First-principles data

| Compound | Symmetry | Functional | Result |
|---|---|---|---|
| MnSiO3 | P21/c | r2SCAN+U | stiffness coefficient c$_{44}$ 56.7 GPa; stiffness coefficient c$_{55}$ 67.0 GPa; stiffness coefficient c$_{66}$ 55.7 GPa; stiffness coefficient c$_{15}$ -25.9 GPa; stiffness coefficient c$_{25}$ -13.1 GPa; stiffness coefficient c$_{35}$ -43.3 GPa |
| (C$_{4}$H$_{10}$N$_{2}$)(C$_{6}$H$_{6}$O$_{2}$) | No. 2 | r2SCAN+rVV10 | stiffness coefficient c$_{24}$ -0.2 GPa; stiffness coefficient c$_{25}$ -3.8 GPa; stiffness coefficient c$_{26}$ -5.1 GPa; stiffness coefficient c$_{34}$ 2.6 GPa; stiffness coefficient c$_{35}$ -1.3 GPa; stiffness coefficient c$_{36}$ -4.7 GPa |
| Ca$_{2}$YNi$_{4}$Ga$_{2}$ | No. 12 | DFT (r2SCAN) | stiffness coefficient c$_{44}$ 45.5 GPa; stiffness coefficient c$_{55}$ 15.9 GPa; stiffness coefficient c$_{66}$ 27.7 GPa; stiffness coefficient c$_{15}$ -5.4 GPa; stiffness coefficient c$_{25}$ 1.3 GPa; stiffness coefficient c$_{35}$ 5.4 GPa |
| TbTiGe | No. 129 | DFT (r2SCAN) | stiffness coefficient c$_{11}$ 147 GPa; stiffness coefficient c$_{12}$ 83.8 GPa; stiffness coefficient c$_{13}$ 46.3 GPa; stiffness coefficient c$_{33}$ 176 GPa; stiffness coefficient c$_{44}$ 57.6 GPa; stiffness coefficient c$_{66}$ 95.5 GPa |
| Sc7Ni2Te2 | Imm2 | DFT (r2SCAN) | stiffness coefficient c$_{44}$ 38.6 GPa; stiffness coefficient c$_{55}$ 41.1 GPa; stiffness coefficient c$_{66}$ 52.1 GPa |
| C$_{15}$H$_{12}$N$_{2}$OS | No. 2 | r2SCAN+rVV10 | stiffness coefficient c$_{44}$ 9.5 GPa; stiffness coefficient c$_{55}$ 5.0 GPa; stiffness coefficient c$_{66}$ 9.6 GPa; stiffness coefficient c$_{14}$ 4.1 GPa; stiffness coefficient c$_{15}$ -0.1 GPa; stiffness coefficient c$_{16}$ -7.4 GPa |
| Ba$_{2}$Rh$_{3}$IrGe$_{4}$ | No. 115 | DFT (r2SCAN) | stiffness coefficient c$_{11}$ 167 GPa; stiffness coefficient c$_{12}$ 68.6 GPa; stiffness coefficient c$_{13}$ 48.5 GPa; stiffness coefficient c$_{33}$ 69.1 GPa; stiffness coefficient c$_{44}$ 46.1 GPa; stiffness coefficient c$_{66}$ 75.3 GPa |
| MnIn$_{2}$SeS$_{3}$ | No. 1 | r2SCAN+rVV10 | stiffness coefficient c$_{45}$ -0.4 GPa; stiffness coefficient c$_{46}$ 0.1 GPa; stiffness coefficient c$_{56}$ 0.4 GPa |